Calculations on Sr4O3 [P4/nmm, #129] with r2SCAN yield a ρ of 4.38 g/cm^3, an energy relative to competing phases of 42 meV per atom, a cohesive energy (E_coh) of 4.75 eV/atom and a total density of states (TDOS) at E_F of 0.06 per eV per atom.
Calculations on La2Ru2RhGe [C2/m, #12] with r2SCAN yield a ρ of 9.59 g/cm^3, a cohesive energy (E_coh) of 5.52 eV/atom and a total density of states (TDOS) at E_F of 0.584 per eV per atom.
With r2SCAN+rVV10, we obtain for Sr2TiSiO6 [P212121] a ρ of 4.31 g/cm^3, an energy relative to competing phases of 68 meV per atom and a cohesive energy (E_coh) of 6.42 eV/atom.
Calculations on Co4Ni3B3 [P6_3mc, #186] with r2SCAN yield a ρ of 8.22 g/cm^3, an energy relative to competing phases of 67 meV per atom, a cohesive energy (E_coh) of 5.29 eV/atom and a total density of states (TDOS) at E_F of 0.66 per eV per atom.
With r2SCAN, we obtain for TiCo2Zn [Fm-3m, #225] (spin polarisation off) a ρ of 8.11 g/cm^3, a cohesive energy (E_coh) of 4.17 eV/atom and a total density of states (TDOS) at E_F of 0.138 per eV per atom.
Calculations on MgPdInSb3 [P3m1] with r2SCAN+rVV10 yield a ρ of 6.22 g/cm^3, an energy relative to competing phases of 84 meV per atom, a cohesive energy (E_coh) of 3.19 eV/atom and a total density of states (TDOS) at E_F of 0.25 per eV per atom.
With r2SCAN, we obtain for Co2Rh [Fd-3m, #227] a ρ of 10.17 g/cm^3, an energy relative to competing phases of -14 meV per atom, a cohesive energy (E_coh) of 5.00 eV/atom and a total density of states (TDOS) at E_F of 0.62 per eV per atom.
Calculations on Bi4Se5 [R-3m] with r2SCAN+rVV10 yield a ρ of 7.66 g/cm^3, an energy relative to competing phases of 3 meV per atom, a cohesive energy (E_coh) of 3.04 eV/atom and a total density of states (TDOS) at E_F of 0.03 per eV per atom.
Calculations on BaTi2Se5 [Cm, #8] with r2SCAN yield a ρ of 5.17 g/cm^3, a cohesive energy (E_coh) of 4.56 eV/atom and a total density of states (TDOS) at E_F of 0.036 per eV per atom.
Calculations on CoInTeO5 [P21/c] with r2SCAN+U+rVV10 yield a ρ of 6.60 g/cm^3 and an energy relative to competing phases of 29 meV per atom.
With r2SCAN, we obtain for Y2Fe3Si4 [Cmcm] a ρ of 5.26 g/cm^3, a cohesive energy (E_coh) of 5.05 eV/atom and a total density of states (TDOS) at E_F of 0.468 per eV per atom.
Calculations on Ba2Mn2O5 [C2] with r2SCAN yield a ρ of 5.98 g/cm^3, an energy relative to competing phases of 34 meV per atom and a cohesive energy (E_coh) of 5.31 eV/atom.
With r2SCAN, we obtain for Lu2TaMnC3 [Cm, #8] a ρ of 10.45 g/cm^3, an energy relative to competing phases of 76 meV per atom, a cohesive energy (E_coh) of 6.61 eV/atom and a total density of states (TDOS) at E_F of 0.21 per eV per atom.
Calculations on silicon monosulfide [Cmcm, #63] with r2SCAN+rVV10 yield a ρ of 2.25 g/cm^3, an energy relative to competing phases of 76 meV per atom and a cohesive energy (E_coh) of 4.44 eV/atom. Experiment gives SiS (phase not stated) a density of 1.85 g/cm³.
Calculations on Sr2SeO5 [Pnma] (no spin) with r2SCAN yield a ρ of 5.42 g/cm^3 and a cohesive energy (E_coh) of 4.60 eV/atom.
Calculations on Co3Si [Cmcm, #63] with r2SCAN yield a ρ of 8.11 g/cm^3, an energy relative to competing phases of 11 meV per atom, a cohesive energy (E_coh) of 4.94 eV/atom and a total density of states (TDOS) at E_F of 0.47 per eV per atom.
Calculations on Be2SiON2 [Pmc2_1, #26] with r2SCAN yield a ρ of 3.15 g/cm^3 and an energy relative to competing phases of 25 meV per atom.
Calculations on MnPd4Ag [P4/mmm, #123] with r2SCAN yield a ρ of 10.68 g/cm^3, an energy relative to competing phases of 9 meV per atom, a cohesive energy (E_coh) of 4.01 eV/atom and a total density of states (TDOS) at E_F of 0.63 per eV per atom.
With r2SCAN+U, we obtain for TiVO4 [P2/m] a ρ of 3.99 g/cm^3 and an energy relative to competing phases of 27 meV per atom.
With r2SCAN, we obtain for Mn3Ni24Ge4Sb [Pm-3m, #221] a ρ of 9.11 g/cm^3, a cohesive energy (E_coh) of 4.54 eV/atom and a total density of states (TDOS) at E_F of 0.60 per eV per atom.
With r2SCAN+rVV10, we obtain for Hf2Te5 [P2_1/m, #11] a ρ of 7.72 g/cm^3, an energy relative to competing phases of 18 meV per atom, a cohesive energy (E_coh) of 4.53 eV/atom and a total density of states (TDOS) at E_F of 0.02 per eV per atom.
With r2SCAN+rVV10, we obtain for ScAs3S6 [P63] a ρ of 2.97 g/cm^3, an energy relative to competing phases of 102 meV per atom and a cohesive energy (E_coh) of 3.77 eV/atom.
Calculations on Ba3In2Sb4 [Pnma] (no spin) with r2SCAN yield a ρ of 5.52 g/cm^3 and a cohesive energy (E_coh) of 3.17 eV/atom.
Calculations on SrNb [Cmcm] with r2SCAN yield a ρ of 4.75 g/cm^3, an energy relative to competing phases of 832 meV per atom, a cohesive energy (E_coh) of 3.28 eV/atom and a total density of states (TDOS) at E_F of 0.78 per eV per atom.